## Hf2CoNiSi2Ge2 [P1], P1 order with 38% unlike pairs
r²SCAN results
E_form: -0.45 eV per atom

## monoclinic SnMoS₂Se₂ [C2/m, #12], on the lattice of HfSnS2Se2
rVV10 results
B_0: 20 GPa

## trigonal SnFe₅ [P-3m1, #164]
WC results
calculated band-gap energy: 0.00 eV

## rhombohedral OsNaBr₆ [R-3m, #166], at 1 GPa
HSE results
average volume per atom: 33.9 Å³ per atom